Calculated properties

gaseous PtO(OH)2, name: dihydroxooxoplatinum; ωB97M-V//ωB97X-D3(BJ); Pt 5d share of the extra electron's orbital in the relaxed anion: 40 %; O 2p share of the extra electron's orbital in the relaxed anion: 31 %; Pt 6s share of the extra electron's orbital in the relaxed anion: 24 %; root-mean-square radius of the extra electron's orbital in the relaxed anion: 1.6 Å
gaseous PtCl2, name: platinum dichloride; ωB97M-V//ωB97X-D3(BJ); Pt 5d share of the extra electron's orbital in the relaxed anion: 70 %; Cl 3p share of the extra electron's orbital in the relaxed anion: 29 %; root-mean-square radius of the extra electron's orbital in the relaxed anion: 1.7 Å
gaseous PtF4, name: platinum tetrafluoride; ωB97M-V//ωB97X-D3(BJ); Pt 5d share of the extra electron's orbital in the relaxed anion: 68 %; F 2p share of the extra electron's orbital in the relaxed anion: 32 %; root-mean-square radius of the extra electron's orbital in the relaxed anion: 1.4 Å
gaseous PtI, name: platinum monoiodide; ωB97M-V//ωB97X-D3(BJ); Pt 5d share of the extra electron's orbital in the relaxed anion: 60 %; Pt 6s share of the extra electron's orbital in the relaxed anion: 34 %; I 5p share of the extra electron's orbital in the relaxed anion: 6 %; root-mean-square radius of the extra electron's orbital in the relaxed anion: 1.5 Å